## NaGaSeS (space group Cc)
r2SCAN+rVV10 results
electron effective mass m*: 0.28 m₀

## ordered Ba0.75Ca0.25O (space group Amm2, No. 38)
DFT-r2SCAN results
electron effective mass m*: 0.85 m₀

## KSmMgCl6 (space group P-31c, No. 163)
r2SCAN+rVV10 results
electron effective mass m*: 2.80 m₀

## Sr5As2OS (space group P4/mmm, No. 123)
r2SCAN+rVV10 results
electron effective mass m*: 0.35 m₀

## Sr4Mg3F14 (space group P-62m, No. 189)
DFT-r2SCAN results
electron effective mass m*: 0.55 m₀

## LiScCr2O8 (space group I-4m2, No. 119)
DFT-r2SCAN results
electron effective mass m*: 1.10 m₀

## C6H6N2O4 (space group Pc, No. 7)
r2SCAN+rVV10 results
electron effective mass m*: 13.00 m₀

## SrYInCl6 (space group P-31c, No. 163)
r2SCAN+rVV10 results
electron effective mass m*: 1.70 m₀

## CsGdMnSe3 (space group Cmcm, No. 63)
r2SCAN+rVV10 results
electron effective mass m*: 3.40 m₀

## orthorhombic nickel arsenate
r2SCAN+U results
electron effective mass m*: 0.39 m₀

## Na2TbHoS4 (space group P2/m, No. 10)
DFT-r2SCAN results
electron effective mass m*: 0.57 m₀

## CsMo2O3(PO4)2 (space group P2_1/c, No. 14)
r2SCAN+U results
electron effective mass m*: 11.00 m₀

## KInGa2Br8 (space group P-3, No. 147)
r2SCAN+rVV10 results
electron effective mass m*: 0.48 m₀

## Cu2FeSiS4 (space group I-42m, No. 121)
DFT-r2SCAN results
electron effective mass m*: 4.20 m₀

## MgRhF6 (space group P312, No. 149)
DFT-r2SCAN results
electron effective mass m*: 36.00 m₀

## CsNaFeO3 (space group Cmcm, No. 63)
r2SCAN+U results
electron effective mass m*: 2.50 m₀

## potassium dithionate (K2S2O6) (space group P321, No. 150)
DFT-r2SCAN results
electron effective mass m*: 2.30 m₀

## Mg14TiVO16 (space group Pmmm, No. 47)
r2SCAN+U results
electron effective mass m*: 0.38 m₀

## Ca2CrNbO6 (space group P2_1/c, No. 14)
r2SCAN+U results
electron effective mass m*: 0.98 m₀

## Cu6TaVSe8 (space group P-4m2, No. 115)
DFT-r2SCAN results
electron effective mass m*: 1.70 m₀

## SrV6O11 (space group P2_1/m, No. 11)
r2SCAN+U results
electron effective mass m*: 5.00 m₀

## Ba3RuO7 (space group P4/mbm)
HSE06 + spin-orbit coupling results
electron effective mass m*: 2.00 m₀

## CuInSeS (space group I2_12_12_1, No. 24)
DFT-r2SCAN results
electron effective mass m*: 0.07 m₀

## Cd2CP2O6Cl2·5H2O (space group P-1, No. 2)
r2SCAN+rVV10 results
electron effective mass m*: 0.97 m₀

## C15H18FeLiN (space group P-1, No. 2)
r2SCAN+rVV10 results
electron effective mass m*: 11.00 m₀

## Ba4RuIr2O10 (space group Cmc2_1, No. 36)
DFT-r2SCAN results
electron effective mass m*: 7.00 m₀

## CdRhIO6 (space group P-31c, No. 163)
DFT-r2SCAN results
electron effective mass m*: 0.56 m₀

## Cs2Gd6N2Te7 (space group C2/m, No. 12)
r2SCAN+rVV10 results
electron effective mass m*: 0.54 m₀

## AgGaP2Se6 (space group Pbca)
r2SCAN+rVV10 results
electron effective mass m*: 1.40 m₀

## I-Cu2MoS4 (space group I-42m)
r2SCAN+rVV10 results
electron effective mass m*: 1.60 m₀

## bismuth sulfoiodide (BiSI) (space group P2_1/m, No. 11)
r2SCAN+rVV10 results
electron effective mass m*: 0.33 m₀

## BaSrNCl (space group R-3m, No. 166)
r2SCAN+rVV10 results
electron effective mass m*: 0.57 m₀